| crystal | space group | case | method | remark | static relative permittivity | experiment |
|---|---|---|---|---|---|---|
| CsZnP | P63/mmc | - | DFT-PBEsol | doubtful | 14 | - |
| KIBr<sub>2</sub> | P6<sub>3</sub>/mmc | - | DFT (LDA) | - | 6 | - |
| KAsF6 | R-3 | +1.5% uniaxial strain along [0001] | DFT-PBEsol | - | 7 | - |
| K<sub>3</sub>TaS<sub>2</sub>Se<sub>2</sub> | Fmm2 | cell parameters taken from Rb<sub>3</sub>TaS<sub>2</sub>Se<sub>2</sub> | DFT-PBEsol | - | 10 | - |
| RbCdYF<sub>6</sub> | P312 | cell parameters taken from RbCdBiF<sub>6</sub> | DFT-PBEsol | - | 6 | - |
| Na<sub>2</sub>H<sub>2</sub>ClF<sub>3</sub> | Pm | - | DFT-PBEsol | - | 5 | - |
| c-BP | - | +2% [110] uniaxial strain | BLYP | - | 9 | unstrained BP (zincblende, F-43m): static permittivity = 11 (300 K) |
| AuAlS<sub>2</sub> | C2/c | (001) biaxial strain, ε = -1.5% | DFT-r2SCAN | - | 11 | - |
| Ca2CdSeO6 | R-3 | - | DFT-PBEsol | - | 19 | - |
| KNa<sub>2</sub>LaI<sub>6</sub> | R3 | (0001) biaxial strain, ε = +0.5% | DFT-PBEsol | - | 7 | - |
| vacancy-ordered double perovskite Cs<sub>2</sub>HfBr<sub>6</sub> | - | relaxed from I4/m | r2SCAN+D3(BJ) | - | 6 | - |
| zinc-blende BeS | F-43m | - | AM05 | - | 7 | - |
| K<sub>2</sub>CdGeS<sub>4</sub> | C2 | cell parameters taken from K<sub>2</sub>CdSnS<sub>4</sub> | DFT-PBEsol | - | 11 | - |
| vacancy-ordered double perovskite Cs<sub>2</sub>ZrBr<sub>6</sub> | - | cell parameters taken from Rb<sub>2</sub>ZrBr<sub>6</sub> | r2SCAN+D3(BJ) | - | 6 | - |
| Li<sub>5</sub>PTe | P4/mmm | - | DFT-PBEsol | doubtful: two programs disagree under PBEsol | 24 | - |
| CsRbAu2F8 | Imm2 | - | DFT-r2SCAN | - | 6 | - |